Simulation summary

Sr2Ta2O7 (strontium pyrotantalate) (space group C2/m) | MACE-MPA-0 (machine-learned potential) | E_f: -3.2 eV atom⁻¹
Mo2SSeTe2 (space group C2/m), two-dimensional structure, 1L | r2SCAN+D3(BJ) | E_f: -0.5 eV atom⁻¹
SrPtIn (space group P2_13) | PET-OMat-S (machine-learned potential) | E_f: -0.7 eV atom⁻¹
Nb3Rh (space group Fm-3m) | PBEsol | E_f: -0.2 eV atom⁻¹